Computed values

Task: estimate the TPSS result for a neutral native Al interstitial in WZ AlAs (48-atom cell, As-rich) (remark: doubtful: it includes the strain energy of another functional's geometry).
Answer: defect formation enthalpy ΔH_f 4.3 eV

Task: estimate the PBEsol result for Nb5 Ta2 [R3̄m].
Answer: elastic constant C33 235.2 GPa, elastic constant C44 51.36 GPa, VRH Poisson's ratio 0.396, polycrystalline P-wave velocity 4.686 km s⁻¹, speed of sound (shear waves, polycrystal) 1.944 km s⁻¹ and Debye temperature from elastic constants 251.9 K